Simulation summary

formula & symmetry & system & method & remark & result & experiment \\
\hline
orthorhombic Ca₂HFBrCl & I2₁2₁2₁ & - & SevenNet-0+D3(BJ) (machine-learned potential) & doubtful: it relaxed to a cell whose proportions differ from the given one's by over 8% & volume 17.8 Å3/atom & - \\
trigonal Ti₂NbCr₃N₆ & P3m1 & - & PBEsol+DMFT & - & largest local d moment surviving at long times in the paramagnet 2.696 μ_B; maximum short-time (τ = 0) d-shell moment 2.962 μ_B & - \\
K2MnCl4Br2 & I4/mmm & (101) surface, 22.6 Å film & r2SCAN+rVV10 & - & electron affinity χ 5.73 eV & - \\
orthorhombic Na₂CsH₂F (010) & Immm & 9.2-Å-thick slab & HSE & - & ionization potential (IP) 4.54 eV & - \\
rhombohedral Ni₇Ca₃Si₂ & R-3m & - & r²SCAN & - & enthalpy of formation -0.38 eV atom⁻¹ & - \\
tetragonal GaCuCa₄ & I422 & neutral gallium vacancy defect (Vac_Ga), 24-atom supercell, referenced to the pure elements & MACE-MPA-0 (machine-learned potential) & - & ΔEf 1.14 eV & - \\
monoclinic ordered Sn₀.₂₅Ge₀.₇₅Se₀.₇₅Te₀.₂₅ (010) & Cm & 8.1-Å-thick slab & r²SCAN & - & surface formation energy 0.25 J m⁻² & - \\
monoclinic Mg₂Si₃O₈ (110) & C2/m & 4.7-Å-thick slab & GGA-PBEsol & - & ionization potential (IP) 7.76 eV & - \\
monoclinic indium(III) telluride (In₂Te₃) & Cm & tellurium-site bismuth (Bi_Te) (3-fold site), 1/21 substitution & HSE & - & theoretical largest gap near EF 0.901 eV; theoretical occupied-unoccupied gap 0.000 eV & undoped In2Te3 (α, F-43m): band gap 1.12 eV (thermal gap, Hall effect) \\
tetragonal selenium dioxide (SeO₂) & P4₁2₁2 & - & TASK & - & theoretical band gap Eg 3.20 eV & - \\
rhombohedral MoTa₇ (11-20) & R-3m & 11.5-Å-thick slab & GGA-PBEsol & - & density of states N(E) averaged over approximately EF ± 0.2 eV 1.176 states/eV per atom & - \\
Nb12InSb3 & Pmmm & neutral In-on-Nb antisite (site 5 of 5), 32-atom cell, from the pure elements & GGA-PBEsol & - & ΔEf 1.05 eV & - \\
tetragonal In₂BP₃ & I-4m2 & indium-site zinc (Zn_In), 1/10 substitution & mBEEF & doubtful: the moment doesn't fit the electron count, so bands are partly filled on this k-mesh & net spin magnetic moment per cell 0.848 μ_B; max. atomic spin moment ms 0.047 μ_B & - \\
Ir2B3 & P63/mmc & - & r2SCAN+D3(BJ)-ATM & - & volume 10.1 Å3/atom & - \\
cubic Zn₇Ru₉Sb₈ & Fm-3m & antimony-site arsenic (As_Sb) (4-fold site), 1/8 substitution & r²SCAN & - & length of lattice vector a 11.84 Å; average of the 4 shortest interatomic distances from the doping site 2.489 Å; relative change in mean atomic volume -1.645 % & - \\
trigonal ordered Hf₀.₄Zr₀.₂Ti₀.₄S₂ & P-3m1 & neutral titanium vacancy defect (Vac_Ti), 45-atom simulation cell & r2SCAN+D3(BJ) & - & theoretical largest gap near EF 0.604 eV; theoretical occupied-unoccupied gap 0.604 eV & - \\
monoclinic ZrSeTe & P2₁/m & two-dimensional crystal, 2 monolayers & r2SCAN+D3(BJ) & - & electron affinity χ 5.09 eV & - \\
monoclinic ordered PdPtNi₂Si₁.₅Ge₀.₅ & Pm & - & N12 & doubtful: it includes the strain energy of another functional's geometry & mixing energy relative to PdPtNi₂Ge₂ and PdPtNi₂Si₂ in the P21/m structure 1.844 meV atom⁻¹ & - \\
ScTiAg4 & P4/mmm & (101) surface, 12.8 Å film & HSE12 & - & vacuum work function 4.11 eV & - \\
TaIrCu4 & F-43m & - & MS-PBEl & - & enthalpy of formation -0.15 eV atom⁻¹ & - \\
rhombohedral NbZr₃S₈ & R-3m & two-dimensional crystal, 1-layer-thick film & HSE12s & - & theoretical band gap Eg 0.00 eV & - \\
MgGaAs & C2 & - & rVV10 & - & volume 23.7 Å3/atom & - \\
hexagonal ZnCaSi (11-20) & P6₃/mmc & 4.2-Å-thick slab & DFT-LDA & - & density of states N(E) averaged over approximately EF ± 0.2 eV 0.213 states/eV per atom & - \\
orthorhombic CuPtFe & Imm2 & - & PBEsol+DMFT & - & largest local d moment surviving at long times in the paramagnet 2.651 μ_B; maximum short-time (τ = 0) d-shell moment 2.839 μ_B & - \\